Simulation summary

Within r2SCAN meta-GGA, silicon at the arsenic position in Zr6FeAs2 (space group P31m, no. 157) (1 in 6) is found to have a DOS within ~0.4 eV of EF of 0.894 states/eV per atom.